r²SCAN run on CuAsO4 (C2/c) finished: incompressibility = 34 GPa
r²SCAN run on B₂NiW (Pnma) finished: incompressibility = 326 GPa
GGA-PBEsol run on La₂Te (R-3m) finished: incompressibility = 37 GPa
r²SCAN run on O₉Ru₂Sr₃ (P-1) finished: incompressibility = 66 GPa
r2SCAN+rVV10 run on AsNiSb (P2₁3) finished: incompressibility = 115 GPa
r2SCAN+rVV10 run on Ag₂AsS₂ (Pc) finished: incompressibility = 49 GPa
r²SCAN run on KScSe2 (R-3m) finished: incompressibility = 45 GPa
r²SCAN run on HfAg3 (P4/nmm) finished: incompressibility = 103 GPa
r2SCAN+U run on CaFeO₁₄P₄V (P1) finished: incompressibility = 64 GPa
r²SCAN run on FGdS (P4/nmm) finished: incompressibility = 111 GPa
r²SCAN run on InLaS₃ (Pnma) finished: incompressibility = 80 GPa
r²SCAN run on Hg₂OSc₂Y₂ (I4/mmm) finished: incompressibility = 92 GPa
r²SCAN run on Nb₄Ta₄Ti (I4/mmm) finished: incompressibility = 176 GPa
r2SCAN+rVV10 run on S₂Si (P4₂/nmc) finished: incompressibility = 37 GPa
r2SCAN+rVV10 run on InGa3Te4 (P63mc) finished: incompressibility = 25 GPa
r²SCAN run on SSc₆Se₅ (C2/m) finished: incompressibility = 84 GPa
r²SCAN run on SbSc₅Te₄ (R-3m) finished: incompressibility = 68 GPa
r2SCAN+D4 run on As2OS2 (P-1) finished: incompressibility = 19 GPa
r²SCAN run on RuTc₃ (Pm-3m) finished: incompressibility = 325 GPa
r²SCAN run on NiPr₃Sn₇ (Amm2) finished: incompressibility = 66 GPa
r2SCAN+rVV10 run on Pt₂S₃ (R-3m) finished: incompressibility = 59 GPa
r²SCAN run on BCl₂KO₃Zn₂ (R32) finished: incompressibility = 34 GPa
r²SCAN run on Rb2WO4 (C2/m) finished: incompressibility = 29 GPa
r2SCAN+U run on Sr2CoTeO6 (R-3) finished: incompressibility = 140 GPa